Simulation summary

SiHCl2* → SiCl2* + H* on the Ni/Si-terminated NiSi(010) surface (lattice parameters b < a < c) | rev-vdW-DF2 (remark: this method missed its lab check) | activation energy from the adsorbed reactant 0.47 eV